r²SCAN predicts that rhombohedral Sb (R-3m) (+2% biaxial strain in the (0001) plane) has a Drude plasma energy (mean over directions) of 2.771 eV, a Drude plasma energy (in the basal plane) of 3.152 eV, a Drude plasma energy (along c) of 1.777 eV, a resistivity times mean free path, ρλ (mean over directions) of 66.11 10⁻¹⁶ Ω m², a resistivity times mean free path, ρλ (in the basal plane) of 52.93 10⁻¹⁶ Ω m² and a resistivity times mean free path, ρλ (along c) of 131.6 10⁻¹⁶ Ω m².
PBEsol gives AuCu3-type In3Y (with the lattice vectors of YSn3) a Drude plasma energy (mean over directions) of 6.295 eV, a resistivity times mean free path, ρλ (mean over directions) of 11.04 10⁻¹⁶ Ω m², a Poisson's ratio (Hill average) of 0.287, a longitudinal speed of sound in a polycrystal of 3.362 km/s, a transverse speed of sound in a polycrystal of 1.837 km/s and an elastic Debye temperature of 208.4 K.
RPBE gives B2 CdSr (+2.25% [001]/[110] shear strain) (remark: doubtful: the differences between the cells may be largely numerical noise or rounding) a Drude plasma energy (mean over directions) of 4.963 eV and a resistivity times mean free path, ρλ (mean over directions) of 14.80 10⁻¹⁶ Ω m².